Simulation summary

Formula & Case & Functional & Remark & Result \\
\hline
freestanding HfO2 membrane with (-111) faces and 6 cation layers, derived from the monoclinic P21/c polymorph & bare, doped with 2 N for O and 1 O vacancy per 44 Å² cell, dopants in the second cation layer & r²SCAN on r²SCAN+rVV10 geometries & not checked against measurements; includes a move of the O vacancy to the surface & vacuum-level step change ΔΔE_vac (doped minus undoped, dopant side minus opposite side) -0.55 eV \\
fcc gold & P substitutional (P_Au) & GGA-PBEsol & it may have changed its form; this method missed its lab check & ΔEf at -2% biaxial strain in the (111) plane, lowest-energy defect orientation -64 meV \\
wurtzite aluminium nitride & Os-for-Al substitution (Os_Al), charge +2, spin 1/2, about Cs symmetry, nucleus: N with 3 Al at 1.95 to 1.96 Å and 1 Os at 2.01 Å, 2.01 Å from the atom with the most spin & PBEsol on HSE06 geometries & - & ¹⁴N isotropic hyperfine coupling constant -0.38 MHz; ¹⁴N anisotropic hyperfine constant b (A∥ = a + 2b) 3.64 MHz; ¹⁴N NQCC 2.36 MHz; spin density integrated over the atom's Voronoi cell 0.066 electrons \\
Si0.5Ge0.5(100) passivated with OH on the Si end and H on the Ge end of every dimer, switching sides from one dimer to the next in the row & Ti atom (in C6H18N3Ti; bonded to 3 N, and to O of the surface) of the adsorbed product of the step O-H* + Ti(NMe2)4 → O-Ti(NMe2)3* + HNMe2, surface coverage 0.82 nm⁻² & PBEsol ΔSCF on r²SCAN+rVV10 geometries & its lab check passed, but had no case like this; one random arrangement of the alloy; its calibration, in a metal, may not carry over; the product may have lower forms; less sure, as electrons probably drifted into a level that the hole pulls down; less sure for a transition metal in a compound & binding energy Eb of the titanium 2p3/2 level with respect to the vacuum level of the surface without adsorbates (calibrated to one measured line) 459.82 eV \\